| crystal | system | functional | minimum non-bonding separation of adsorbate Co from surface H [angstrom] | largest-magnitude change in Co-C bond length on adsorption (signed) [angstrom] | largest change in C-C bond length on adsorption [angstrom] |
|---|---|---|---|---|---|
| CoCp2 adsorbed on α-cristobalite SiO2(101) with 4.9 Si-CH3 per nm² | adsorbed as the whole molecule, 0.61 per square nanometre | r2SCAN+rVV10 | 3.08 | 0.075 | -0.035 |